[DFT-PBEsol] AlN (P63mc), ordered alloy with Y substituting for 1 of 4 Al atoms, wurtzite phase, neutral Al3YN4 cell with P3m1 symmetry, Y ordered in complete (0001) layers, under uniaxial tensile stress along [0001] (remark: not checked against measurements; the cell distorts with no load, and only one orientation of that was followed; a plane has slipped, so the cell is no longer wurtzite; earlier instabilities weren't tested): change in ideal tensile strength relative to the pure host = -20.2 %
[DFT-r2SCAN] Ru (P63/mmc), ordered alloy with Re substituting for 1 of 16 Ru atoms, Ru15Re (P-6m2), uncharged cell, stretched in the [0001] direction with all other strains free to relax (remark: not checked against measurements; earlier instabilities weren't tested; the pure host has one before its peak; too small to tell from the k-mesh's error): change in ideal tensile strength relative to the pure host = -0.5 %